Calculated properties

optB88-vdW predicts that RbKCdTe in F-43m has a single-crystal elastic constant C44 of 14.51 GPa, a Poisson's ratio (Voigt–Reuss–Hill average) of 0.263, a longitudinal sound speed in the polycrystalline material of 2.890 km/s, a polycrystalline shear wave velocity of 1.640 km/s and a Debye temperature from elastic constants of 161.9 K.

MACE-MPA-0 (machine-learned potential) predicts that CrNi<sub>2</sub>Ga in P4/mmm has a single-crystal elastic constant C44 of 91.17 GPa, a Poisson's ratio (Voigt–Reuss–Hill average) of 0.329, a longitudinal sound speed in the polycrystalline material of 5.284 km/s, a polycrystalline shear wave velocity of 2.665 km/s and a Debye temperature from elastic constants of 384.3 K.

SevenNet-0 (machine-learned potential) gives CoNiW<sub>2</sub>P<sub>4</sub> in P-3m1 a single-crystal elastic constant C44 of 87.90 GPa and a Poisson's ratio (Voigt–Reuss–Hill average) of 0.400.

PET-MAD-S 1.6 (machine-learned potential) predicts that PbSnO<sub>3</sub> in R-3 (remark: doubtful: it relaxed to a cell whose proportions differ from the given one's by over 8%) has a single-crystal elastic constant C44 of 13.90 GPa, a Poisson's ratio (Voigt–Reuss–Hill average) of 0.255, a longitudinal sound speed in the polycrystalline material of 3.158 km/s, a polycrystalline shear wave velocity of 1.811 km/s and a Debye temperature from elastic constants of 230.9 K.

PET-OMAD-S (machine-learned potential) gives Ba<sub>2</sub>BiBr in R-3m a single-crystal elastic constant C44 of 16.99 GPa, a Poisson's ratio (Voigt–Reuss–Hill average) of 0.248, a longitudinal sound speed in the polycrystalline material of 2.650 km/s, a polycrystalline shear wave velocity of 1.535 km/s and a Debye temperature from elastic constants of 146.3 K.

PET-OMAD-S (machine-learned potential) predicts that Y2Cu4Sb5 in I4/mmm has a single-crystal elastic constant C44 of 17.26 GPa, a Poisson's ratio (Voigt–Reuss–Hill average) of 0.361, a longitudinal sound speed in the polycrystalline material of 3.834 km/s, a polycrystalline shear wave velocity of 1.789 km/s and a Debye temperature from elastic constants of 218.3 K.

MACE-MPA-0 (machine-learned potential) predicts that MoFeCo<sub>4</sub>Al<sub>2</sub> in R-3m has a single-crystal elastic constant C44 of 56.08 GPa, a Poisson's ratio (Voigt–Reuss–Hill average) of 0.377, a longitudinal sound speed in the polycrystalline material of 6.406 km/s, a polycrystalline shear wave velocity of 2.846 km/s and a Debye temperature from elastic constants of 416.8 K.

PET-OMAD-S (machine-learned potential) gives SnGe<sub>3</sub>Pb<sub>6</sub> in I-4m2 a single-crystal elastic constant C44 of 17.53 GPa, a Poisson's ratio (Voigt–Reuss–Hill average) of 0.340, a longitudinal sound speed in the polycrystalline material of 2.659 km/s, a polycrystalline shear wave velocity of 1.308 km/s and a Debye temperature from elastic constants of 134.0 K.

MACE-MPA-0 (machine-learned potential) gives Pd3Tl2SeS in R3m a single-crystal elastic constant C44 of 12.30 GPa, a Poisson's ratio (Voigt–Reuss–Hill average) of 0.340, a longitudinal sound speed in the polycrystalline material of 2.424 km/s, a polycrystalline shear wave velocity of 1.193 km/s and a Debye temperature from elastic constants of 142.9 K.

SevenNet-0 (machine-learned potential) gives AgCuHgSnTe4 in I-4 a single-crystal elastic constant C44 of 11.67 GPa, a Poisson's ratio (Voigt–Reuss–Hill average) of 0.399, a longitudinal sound speed in the polycrystalline material of 2.873 km/s, a polycrystalline shear wave velocity of 1.178 km/s and a Debye temperature from elastic constants of 123.7 K.

HISS gives Cu3Ga in Pm-3m a single-crystal elastic constant C44 of 85.23 GPa, a Poisson's ratio (Voigt–Reuss–Hill average) of 0.367, a longitudinal sound speed in the polycrystalline material of 4.519 km/s, a polycrystalline shear wave velocity of 2.069 km/s and a Debye temperature from elastic constants of 299.4 K.

vdW-DF-C09 gives ZrIrCuIn in F-43m a single-crystal elastic constant C44 of 78.42 GPa, a Poisson's ratio (Voigt–Reuss–Hill average) of 0.380, a longitudinal sound speed in the polycrystalline material of 4.518 km/s, a polycrystalline shear wave velocity of 1.988 km/s and a Debye temperature from elastic constants of 261.1 K.

SevenNet-l3i5 (machine-learned potential) gives HgZn<sub>5</sub>Te<sub>6</sub> in P3m1 a single-crystal elastic constant C44 of 15.14 GPa, a Poisson's ratio (Voigt–Reuss–Hill average) of 0.318, a longitudinal sound speed in the polycrystalline material of 3.355 km/s, a polycrystalline shear wave velocity of 1.733 km/s and a Debye temperature from elastic constants of 184.4 K.

DFT (PBEsol) predicts that LiTiIrSn in F-43m has a single-crystal elastic constant C44 of 101.5 GPa, a Poisson's ratio (Voigt–Reuss–Hill average) of 0.297, a longitudinal sound speed in the polycrystalline material of 5.062 km/s, a polycrystalline shear wave velocity of 2.718 km/s and a Debye temperature from elastic constants of 364.8 K.

PET-OMat-S (machine-learned potential) predicts that Cd2BiSbO6 in R-3 has a single-crystal elastic constant C44 of 55.13 GPa, a Poisson's ratio (Voigt–Reuss–Hill average) of 0.303, a longitudinal sound speed in the polycrystalline material of 5.112 km/s, a polycrystalline shear wave velocity of 2.718 km/s and a Debye temperature from elastic constants of 368.9 K.

MACE-MPA-0 (machine-learned potential) gives Cu5Ir in P4/mmm a single-crystal elastic constant C44 of 92.12 GPa, a Poisson's ratio (Voigt–Reuss–Hill average) of 0.352, a longitudinal sound speed in the polycrystalline material of 4.398 km/s, a polycrystalline shear wave velocity of 2.104 km/s and a Debye temperature from elastic constants of 303.6 K.